ordered Mg0.5Zn0.5Te (space group P3m1) by r²SCAN+rVV10 => shear modulus 17 GPa, Young's modulus 45 GPa
CdZnGe2As4 (space group I-4) by r²SCAN => shear modulus 37 GPa, Young's modulus 93 GPa